DFT results

We ran PBE on the point defect N$_{\mathrm{S}}$ (next to 3 Nb) in niobium molybdenum sulfide NbMoS$_4$ (No. 187) (1 in 16) (remark: doubtful: the average over energy may be far from the value at the Fermi level itself, and can even change the other way) and found that its density of states N(E) averaged over approximately E$_F$ ± 0.4 eV is 0.347 states/eV per atom.